GGA-PBEsol run on single W adatom on monolayer h-BN under 1.5% of biaxial tension (remark: the same calculation in r2SCAN+rVV10 missed its lab check on metal adatoms; a closer site of lower spin may have been missed; functionals disagree on its spin) finished: adsorption energy from the free atom (negative if bound) = -0.372 eV
RPBE run on single germanium atom on the (0001) face of titanium (remark: not checked against measurements) finished: adsorption energy from the free atom (negative if bound) = -4.248 eV
GGA-PBEsol run on single gold atom on the (0001) face of zinc (remark: the same calculation in r2SCAN+rVV10 missed its lab check on metal adatoms) finished: adsorption energy from the free atom (negative if bound) = -2.841 eV
HSE06+D3(BJ)//r²SCAN+rVV10 run on single V adatom on 4H-SiC(0001) with one H bonded to each top Si atom (remark: the same calculation in r2SCAN+rVV10 missed its lab check on metal adatoms) finished: adsorption energy from the free atom (negative if bound) = -1.030 eV
RPBE run on single nitrogen atom on the (100) face of molybdenum (remark: not checked against measurements) finished: adsorption energy from the free atom (negative if bound) = -7.068 eV
RPBE run on single lead atom on the (10-10) face of ruthenium (remark: the same calculation in r2SCAN+rVV10 missed its lab check on metal adatoms; the program warned about an electronic state; the slab's magnetism may be an artefact) finished: adsorption energy from the free atom (negative if bound) = -4.071 eV
rev-vdW-DF2 run on one Bi adatom on Cl/Si(100)-(2×1) with Cl–Si–Si–Cl dimers (remark: the same calculation in r2SCAN+rVV10 missed its lab check on metal adatoms; the adatom is metastable, as it's lower once it enters or rearranges the surface) finished: adsorption energy from the free atom (negative if bound) = -0.197 eV
rev-vdW-DF2 run on a single Re adatom on monolayer 1T-ZrS2 (remark: the same calculation in r2SCAN+rVV10 missed its lab check on metal adatoms) finished: adsorption energy from the free atom (negative if bound) = -4.793 eV